Compound & Space group & Case & Theory & Volume [A^3/atom] \\
\hline
POI3 & Pmn21 & +1.5% uniaxial strain along [001] & rev-vdW-DF2 & 37.0 \\
Zr2InTe4 & P2/m & - & HSE06 hybrid DFT & 33.9 \\